HSE12s predicts that monoclinic CdAg2GeS3Se [Cm, monoclinic] has a min. optical phonon freq. at Γ (imag. as negative) of 41.23 1/cm.